transition-state theory on rev-vdW-DF2//r2SCAN+rVV10 run on (2×1) oxygen-covered W(110) surface (½ ML in threefold sites), reaction C4H9S* → C4H9* + S* at a full inhibitor layer of butanethiol (bound by BuSH → C4H9S* + ½ H2; 5.3 per nm²), surface cell area 1.70 nm² (remark: r2SCAN+rVV10 missed its lab check on layers' densities and losses; a product that is written as adsorbed lies loose; the loss may only thin the layer; the product can fall back, so it assumes a further step that takes 1 s; the product is barely a minimum; the products may lie far above their lowest places; with estimated vibrations) finished: log10 of the net rate per site in s⁻¹, ignoring competing reactions (150 °C) = -10.9, log10 of the net rate per site in s⁻¹, ignoring competing reactions (250 °C) = -8.8, log10 of the net rate per site in s⁻¹, ignoring competing reactions (350 °C) = -7.3, log10 of the net rate per site in s⁻¹, ignoring competing reactions (450 °C) = -6.3
transition-state theory on rev-vdW-DF2//r2SCAN+rVV10 run on chlorine-functionalized SiO2(101) in the α-cristobalite phase with 4.9 Cl per nm², reaction RuCp2 → Ru(C5H5)* + C5H5* (opening one of the surface's Si-O bonds; RuCp2 = bis(cyclopentadienyl)ruthenium), surface cell area 1.63 nm², p = 10 Pa (remark: this method missed its lab check on sticking probabilities; other bonds change too; the product can fall back, so it assumes a further step that takes 1 s; with estimated vibrations) finished: log10 of the net rate per site in s⁻¹, ignoring competing reactions (150 °C) = -76.8, log10 of the net rate per site in s⁻¹, ignoring competing reactions (250 °C) = -64.5, log10 of the net rate per site in s⁻¹, ignoring competing reactions (350 °C) = -56.1, log10 of the net rate per site in s⁻¹, ignoring competing reactions (450 °C) = -50.0